Calculated properties

monoclinic FeCoB2 in P21/m, #11, +0.75% uniaxial strain along [010]
functional: PBE
distance from B to its farthest first-shell neighbor: 1.827 Å
average transverse strain: -0.278 %

orthorhombic Mg3B5C in Amm2, #38
functional: PBE
distance from B to its farthest first-shell neighbor: 1.779 Å

orthorhombic AlB7N8 in Pmm2, #25, at 2 GPa
functional: PBE+D3(BJ)
distance from B to its farthest first-shell neighbor: 1.508 Å
relative change in volume ΔV/V0: -5.429 %

orthorhombic AlBN2 in Amm2, #38
functional: PBE+D3(BJ)
distance from B to its farthest first-shell neighbor: 1.584 Å

MoB4 in Immm
functional: PBEsol
distance from B to its farthest first-shell neighbor: 1.936 Å

orthorhombic WCr2B3 in Amm2, #38
functional: PBEsol
distance from B to its farthest first-shell neighbor: 1.833 Å

AlB2N3 in C2/m, at 1 GPa
functional: r2SCAN+rVV10
distance from B to its farthest first-shell neighbor: 1.514 Å
relative change in volume ΔV/V0: -2.503 %

monoclinic Ga2InBAs4 in Pm, #6, +2.4% biaxial strain in the (001) plane
functional: r²SCAN
distance from B to its farthest first-shell neighbor: 2.333 Å
strain along the (001) plane normal: -1.279 %

monoclinic FeCo3B4 in Pm, #6, +0.5% uniaxial strain along [001]
functional: PBE
distance from B to its farthest first-shell neighbor: 1.830 Å
average transverse strain: -0.153 %

monoclinic Al3B5N8 in C2, #5, -1.5% biaxial strain in the (100) plane
functional: rev-vdW-DF2
distance from B to its farthest first-shell neighbor: 1.544 Å
strain along the (100) plane normal: 1.755 %

β-iron monoboride, -1.6% biaxial strain in the (001) plane
functional: PBEsol
distance from B to its farthest first-shell neighbor: 1.778 Å
strain along the (001) plane normal: 1.369 %

Fe3CoB4 in Pm, -1.2% uniaxial strain along [010]
functional: PBEsol
distance from B to its farthest first-shell neighbor: 1.793 Å
average transverse strain: 0.463 %